Calculated properties

Within PBE, the (100) facet of orthorhombic Si₂CGe (Pmn2₁) (3.4 Å thick) is found to have a surface energy of 0.80 J/m².

The (110) facet of tetragonal GeSiO₄ (I4₁md) (6.5 Å thick) was studied in CHGNet 0.3.0 (machine-learned potential), where its surface energy equals 0.68 J/m².

The (100) surface of WGeSi (I4mm) (4.9 Å film) was studied in MACE-MPA-0 (machine-learned potential), where its surface energy equals 2.00 J/m².

The (010) surface of VCoCu (Imm2) (3.5 Å film) was studied in r2SCAN+rVV10, where its surface energy equals 3.10 J/m².

The (001) facet of tetragonal Ta₄N₅ (I4/m) (8.5 Å thick) was studied in r²SCAN, where its surface energy equals 1.69 J/m².

The (010) facet of orthorhombic PdHfSi (Pnma) (3.9 Å thick) was studied in PET-OMAD-S (machine-learned potential), where its surface energy equals 2.20 J/m².

Within PBE+D3(BJ), the (110) facet of cubic sodium iodide (Fm-3m) (11.3 Å thick) (remark: doubtful: it includes the strain energy of another functional's geometry) is found to have a surface energy of 0.34 J/m².

The (11-20) facet of rhombohedral PdNi (R-3m) (6.7 Å thick) was studied in PBE, where its surface energy equals 1.66 J/m².

Within PBE, the (010) surface of TiPdSi2 (Pmn21) (5.7 Å film) (remark: doubtful: it includes the strain energy of another functional's geometry) is found to have a surface energy of 0.84 J/m².

The (110) facet of tetragonal Zn₂FeNb (P4/mmm) (7.7 Å thick) was studied in BLYP (remark: doubtful: it includes the strain energy of another functional's geometry), where its surface energy equals 1.00 J/m².

Within PBEsol, the (11-20) facet of rhombohedral B₂NP (R3m) (7.3 Å thick) is found to have a surface energy of 0.72 J/m².

Within PET-MAD-S 1.6 (machine-learned potential), the (110) surface of GaSb (P4/mmm) (8.7 Å film) is found to have a surface energy of 0.44 J/m².